Calculated properties

Formula & Symmetry & Case & Theory & Remark & Ionization energy [eV] \\
\hline
Ge$_2$SiN$_4$(101) surface & P2$_1$/m, No. 11 & - & r²SCAN & - & 5.47 \\
Nd3BeAlS7 & P63 & (10-10) surface & r²SCAN & 4f levels left out & 6.17 \\